r2SCAN run on Al2GaV (I4/mmm, #139) finished: intraband plasma frequency Ω_p = 1.6 eV, Fermi-surface rms of the electron group velocity = 0.35 ×10⁶ m/s, D(E_F) including both spins = 0.11 per eV per atom, λ_ep = 0.04, transport electron-phonon coupling constant = 0.04, λ_tr-weighted median phonon energy = 34 meV
r2SCAN run on ordered Ga0.5Al0.5N (Pmc21, #26) finished: mean polar LO phonon energy = 100 meV
r2SCAN run on ordered PbZr0.75Ti0.25O3 (Pm, #6) (remark: has imaginary modes) finished: min. phonon freq. (imag. as negative) = -41 cm⁻¹, phonon cut-off frequency ν_max = 805 cm⁻¹
r2SCAN+rVV10 and HSE06 run on Ba3GdInS6 (R-3c, #167) finished: electronic contribution to the dielectric constant = 5.27, ionic permittivity = 9.32, refractive index = 2.30, n_max − n_min = 0.116, below-bandgap Fresnel reflectance = 0.155, electronic dipole polarizability = 41.1 Å³ per formula unit
HSE06 with spin–orbit coupling run on B2O9S2 (C2, #5), free holes finished: Seebeck coefficient (1e+18 cm⁻³ doping, 300 K) = 695 μV/K, Seebeck coefficient (1e+19 cm⁻³ doping, 300 K) = 497 μV/K, Seebeck coefficient (1e+20 cm⁻³ doping, 300 K) = 303 μV/K, Seebeck coefficient (1e+21 cm⁻³ doping, 300 K) = 134 μV/K
r2SCAN+U and HSE06 run on LaMgMnSnO6 (Pc) (remark: signs depend on the cell's orientation) finished: piezoelectric matrix element e11 (stress-charge form) = 0.03 C m⁻², piezoelectric matrix element e12 (stress-charge form) = -0.24 C m⁻², piezoelectric matrix element e13 (stress-charge form) = -0.57 C m⁻², piezoelectric matrix element e15 (stress-charge form) = -0.14 C m⁻², piezoelectric matrix element e24 (stress-charge form) = -0.10 C m⁻², piezoelectric matrix element e26 (stress-charge form) = -0.35 C m⁻²
r2SCAN run on MgTeO4 (P2/c), at 600 K finished: cutoff frequency for 50% of the phonon heat transport = 87 cm⁻¹, cutoff frequency for 90% of the phonon heat transport = 312 cm⁻¹
r2SCAN run on osbornite (NTi), Ti 2p core level, reference: titanium, in space group 194 finished: XPS binding energy referenced to E_F = 454.76 eV, core-level shift = 0.96 eV, initial-state BE shift = 1.05 eV, screening correction to the initial-state core-level shift = -0.10 eV
r2SCAN+rVV10 run on Cs3LaY2S6 (C2/m) finished: root mean square displacement (RMSD) of Y along the crystallographic a axis at 298 K = 0.086 Å, rms displacement of Y along the b axis at 298 K = 0.086 Å, square root of the c-axis mean-square displacement (MSD) of Y at 298 K = 0.095 Å, root mean square displacement (RMSD) of S along the crystallographic a axis at 298 K = 0.097 Å, rms displacement of S along the b axis at 298 K = 0.097 Å, square root of the c-axis mean-square displacement (MSD) of S at 298 K = 0.098 Å
r2SCAN run on ordered Mg0.5Zn0.5O (Pmc21, #26) finished: phonon cut-off frequency ν_max = 671 cm⁻¹, highest LO phonon frequency at Γ = 671 cm⁻¹, phonon band centre = 362 cm⁻¹, Debye temperature from the mean lattice vibrational frequency = 694 K, widest gap in the phonon density of states = 26 cm⁻¹, zero-point energy (ZPE) = 67.3 meV atom⁻¹
r2SCAN+U run on CrF5Sr (C2/c, #15) finished: minimum Cr–F interatomic distance = 1.87 Å, minimum Sr–F interatomic distance = 2.37 Å
r2SCAN run on EuHIO (C2/m, #12) (remark: without LO-TO splitting) finished: top zone-centre optical mode = 3745 cm⁻¹
HSE06 with spin–orbit coupling run on vacancy-ordered double perovskite Cs2I6Te, free holes finished: peak thermoelectric power factor per relaxation time at room temperature = 15 ×10¹⁰ W/(m K² s), peak thermoelectric power factor per relaxation time at 600 K = 23 ×10¹⁰ W/(m K² s), peak thermoelectric power factor per relaxation time at 900 K = 26 ×10¹⁰ W/(m K² s)
r2SCAN with spin–orbit coupling run on gamma-BaAlF5 (P21), electrons finished: Seebeck coefficient (1e+18 cm⁻³ doping, 900 K) = -550 μV/K, Seebeck coefficient (1e+19 cm⁻³ doping, 900 K) = -352 μV/K, Seebeck coefficient (1e+20 cm⁻³ doping, 900 K) = -167 μV/K
r2SCAN with spin–orbit coupling run on BaBi2O5 (Cmcm, #63), free carriers (electrons) (remark: The undoped crystal's own electrons and holes change the coefficient by 10 μV/K or more up to 10²⁰ per cm³ at 300 K, up to 10²⁰ at 600 K and up to 10²¹ at 900 K, and the second set's often at heavier doping and lower temperature too. Those values hang on the overlap, and on giving electrons and holes the same relaxation time. r2SCAN can close a real gap. HSE06 gives these bands no gap) finished: peak thermoelectric power factor per relaxation time at room temperature = 6.0 ×10¹⁰ W/(m K² s), peak thermoelectric power factor per relaxation time at 600 K = 10 ×10¹⁰ W/(m K² s), peak thermoelectric power factor per relaxation time at 900 K = 12 ×10¹⁰ W/(m K² s)
HSE06 run on Ba2SSe3 (P1, #1) finished: electronic contribution to the dielectric constant = 5.61, refractive index = 2.37, n_max − n_min = 0.743, below-bandgap Fresnel reflectance = 0.165, electronic dipole polarizability = 27.8 Å³ per formula unit